Within optPBE-vdW, Cs2TeBr4I2 (I4/mmm, no. 139) is found to have a formation enthalpy of -1.33 eV/atom.
BaSrO4 (Cmmm, no. 65) (-0.5% biaxial strain in the (100) plane) was studied in DFT-r2SCAN, where its minimum optical phonon frequency ω_min at the Γ point (imaginary modes negative) equals -99.04 cm⁻¹, its mean clamped-ion dielectric constant equals 3.247 and its n_avg (long-wavelength limit, mean over directions) equals 1.802.
Within PET-OMat-S (machine-learned potential), CsRbLiInH6 (P3m1, no. 156) is found to have a volume of 17.6 Å3/atom.
Within optB88-vdW, Al2Ga2SbAs3 (Pmm2, no. 25) is found to have a volume of 25.7 Å3/atom.
Within DFT-r2SCAN, TaRuZnNi (Pmmm, no. 47) is found to have a calculated density of 12.29 g/cm3, a nearest-neighbor distance averaged over all atoms of 2.615 Å, an a-axis length of 3.392 Å, a b-axis length of 3.982 Å, a c lattice constant of 4.064 Å and an average nearest-neighbor distance at the 12-coordinate Zn site of 2.702 Å.
Al2Cl2I3Br (P1, no. 1) was studied in MACE-MPA-0+D3(BJ) (machine-learned potential), where its volume equals 30.3 Å3/atom.
Within DFT-PBEsol, BaPdZnGa (R3m, no. 160) (remark: without LO-TO splitting) is found to have a maximum zone-center phonon frequency (no LO-TO splitting) of 205 cm⁻¹.
KAlS2 (R-3m, no. 166) was studied in WC, where its B_0 equals 58 GPa.
Within MS0, Rb2LiIrO6 (Fm-3m, no. 225) is found to have a conduction-band effective mass of 0.98 mₑ.
Within SevenNet-l3i5 (machine-learned potential), NbNi6Ga (P-6m2, no. 187) is found to have a formation enthalpy of -0.29 eV/atom.
Within DFT-HSE06, K3Ag2AuCl6 (C2/m, no. 12) is found to have a minimum optical phonon frequency ω_min at the Γ point (imaginary modes negative) of 24.25 cm⁻¹.
Within DFT-HSE06, LiCuInAlTe2S2 (P1, no. 1) is found to have a volume of 24.9 Å3/atom.